First-principles data

At the BLYP+D3 level, InAlO3 (R3c) shows a calculated Eg (direct) of 2.569 eV. At the DFT-PBE level, MnNiO₂ (No. 227) (remark: not the ground state) shows a density ρ of 5.972 g/cm3, an average nearest-neighbor distance of 2.156 Å, a lattice constant a of 8.653 Å and an avg. NN distance at the Mn site (6 neighbors) of 2.179 Å. At the DFT-PBEsol level, ordered CuInSe₀.₅S₁.₅ (No. 5) shows an arithmetic mean of the Voigt and Reuss shear moduli of 25.59 GPa, a polycrystalline Young's modulus (Hill) of 68.69 GPa, an isotropic Poisson ratio (VRH) of 0.342, a longitudinal acoustic velocity (polycrystalline average) of 4.561 km/s, a S-wave velocity of the polycrystalline material of 2.234 km/s and an elastic Debye temperature θD of 268.5 K. At the DFT-r2SCAN level, Ge₁₃Si (No. 160) (-1.5% biaxial strain in the (10-10) plane) shows an average volume per atom of 22.1 Å^3/atom.